DFT results

HSE06 gives wurtzite-structure AlN with 6.25% cation-site occupancy by germanium and 2.08% charge-compensating metal-site vacancies (fully relaxed, single Al44Ge3N48 SQS, single domain) (remark: not checked against measurements) a stiffness tensor element c11 of 387 GPa, a stiffness tensor element c12 of 134 GPa, a stiffness tensor element c13 of 106 GPa, a stiffness tensor element c33 of 363 GPa and a stiffness tensor element c44 of 118 GPa.

r2SCAN+rVV10 predicts that polar orthorhombic (Pca21) HfO2 with Nd on 18.8% of the cation sites and compensating vacancies on 4.69% of the O sites (stress-free, one quasi-random Hf26Nd6O61 cell, single domain, axis 1 the long one and 3 along the polarization as counted from fluorite) (remark: not checked against measurements; the polar phase is strongly distorted) has a stiffness tensor element c11 of 354 GPa, a stiffness tensor element c22 of 366 GPa, a stiffness tensor element c33 of 363 GPa, a stiffness tensor element c23 of 136 GPa, a stiffness tensor element c13 of 121 GPa and a stiffness tensor element c12 of 137 GPa.

LDA predicts that wurtzite AlN with Sb on 16.7% of the cation sites (stress-free, one quasi-random Al40Sb8N48 cell, single domain) (remark: not checked against measurements; the gap is narrow, which makes responses unsure) has a stiffness tensor element c11 of 308 GPa, a stiffness tensor element c12 of 117 GPa, a stiffness tensor element c13 of 100 GPa, a stiffness tensor element c33 of 319 GPa and a stiffness tensor element c44 of 86 GPa.

r2SCAN gives wurtzite-structure Al0.75Sc0.25N with 12.5% cation-site occupancy by silicon and 4.17% charge-compensating metal-site vacancies (fully relaxed, single Al28Sc12Si6N48 SQS, single domain) (remark: not checked against measurements) a stiffness tensor element c11 of 311 GPa, a stiffness tensor element c12 of 139 GPa, a stiffness tensor element c13 of 112 GPa, a stiffness tensor element c33 of 249 GPa and a stiffness tensor element c44 of 105 GPa.